At the HSE06, on the structure from r²SCAN+U, of the electrons alone, at long wavelengths level, Cr8Fe3MgO16 (space group P-4m2, No. 115) shows an optical birefringence of 0.101 and an index of refraction of 2.153.

According to r²SCAN, of the electrons alone, at long wavelengths, ZnLi2S2 (space group P3m1, No. 156) has an optical birefringence of 0.031 and an index of refraction of 2.178.

At the r²SCAN, of the electrons alone, at long wavelengths level, Ga2MgSiN4 (space group Pmn21, No. 31) shows an optical birefringence of 0.023 and an index of refraction of 2.164.

At the r²SCANh, of the electrons alone, at long wavelengths level, RbN3 (space group P4/mmm) shows an optical birefringence of 0.370 and an index of refraction of 1.533.